| Formula | Symmetry | Case | Theory | Result |
|---|---|---|---|---|
| (110) NNb<sub>12</sub>Zr surface | I4/mmm | - | r2SCAN | E<sub>vac</sub> − E<sub>F</sub> 4.40 eV |
| Ca3Bi2O8 | I41/a | (101) surface | r2SCAN | ionization energy 5.49 eV |